Calculated properties

TaIr8Al27 [C2/m], middle pair by r²SCAN => DOS near EF (about ±0.4 eV) 0.176 states/eV per atom, pairwise interaction energy ΔE_int (positive = repulsive) 0.560 eV
LaZnNiGe2(100) slab [I-4m2], 8.3 Å film by vdW-DF2 (remark: doubtful: it includes the strain energy of another functional's geometry) => surface energy 0.75 J/m^2
Zn3In2Se6 [P3m1], neutral copper interstitial, 33-atom cell by SCAN+rVV10 (remark: doubtful: the moment doesn't fit the electron count, so bands are partly filled on this k-mesh) => calculated highest occupied to lowest unoccupied eigenvalue gap 0.000 eV
TiV2C2(11-20) slab [R-3m], 8.8 Å film by PBEsol => vacuum work function 3.60 eV
MoRh3Al2 [P4/mmm], (110) surface, 4.0 Å film by r2SCAN+rVV10 => surface energy 2.66 J/m^2
SrTe3 [P-421m] by PBEsol => elastic-constant Debye temperature TD 194.3 K
Y3Pt2Au3 [P31m], substitutional lutetium impurity at the yttrium site, 1 in 9 by r²SCAN => DOS near EF (about ±0.4 eV) 0.523 states/eV per atom
Ag5SnSe6 [C2/m] by TM => DOS near EF (about ±0.4 eV) 0.415 states/eV per atom
scheelite LuNbO4 [I41/a], (001) surface, 10.7 Å film by HSE06 => calculated E_gap 5.33 eV
TaSi2C3 [Cmc21], (110) surface, 14.7 Å film by WC => vacuum work function 3.47 eV
IrPdCuGa [F-43m], substitutional tin impurity at the gallium site, 1 in 8 by OFR2 => DOS near EF (about ±0.4 eV) 0.384 states/eV per atom
CdI2 (cadmium iodide) [P-3m1], atomically thin sheet, 2 layers by HSE06+D3 => electron affinity (EA) 3.62 eV
Ta7VCr2Rh2 [Cm] by PBEsol => calculated E_gap 0.00 eV
Ti8C2N(001) slab [C2/m], 9.0 Å film by r²SCAN => ⟨dNN⟩ 2.066 Å, vertical distance between the film's topmost and bottommost nuclei 7.062 Å, min. internuclear distance 2.025 Å
SrAgCu2Sb2(10-10) slab [P-3m1], 7.6 Å film by PBEsol => DOS near EF (about ±0.2 eV) 0.414 states/eV per atom
Sr3Fe2PbO9 [P-3m1] by TM => DOS near EF (about ±0.4 eV) 0.233 states/eV per atom, DOS spin polarization near EF -23.96 %, largest local magnetic moment (spin contribution) 3.199 μ_B